bimolecular oxidative-addition reaction between RhCl(PF3)(g) and SiH2Cl2(g) producing RhH(SiHCl2)Cl(PF3)(g) / r2SCAN-D4//ωB97X-D3(BJ) (remark: the same calculation in ωB97M-V missed its lab check on transition metals' reaction enthalpies) / ΔH of reaction at 298 K -226.6 kJ mol⁻¹
an O vacancy in amorphous In-Ga-Zn oxide (In:Ga:Zn = 1:3:2), 168-atom sample no. 8 / DFT (r2SCAN) (remark: a learned potential made the glass; not checked against measurements) / average site energy over all O sites, referenced to the lowest-energy configuration found, q = +2, local relaxation only 1.78 eV / std. dev. of the energy over all O sites, charge +2, locally relaxed structures 0.78 eV
F interstitial in amorphous In-Ga-O (In:Ga = 1:2), fluoride site at q = -1, bond lengths F–Ga 2.00 Å and F–In 2.17 Å, E$_F$ at the CBM, referenced to ½F$_2$ / HSE06 (relaxed in HSE06) (remark: a learned potential made the glass; not checked against measurements; one site in one model) / E$_f$ (q = -1) -2.91 eV
electron-induced dipolar dissociation of gaseous AlH$_2$ into H⁻ and AlH⁺ / PBE0-D3(BJ)//ωB97X-D3(BJ) (remark: not checked against measurements) / 0 K thermochemical limit for the reaction 9.65 eV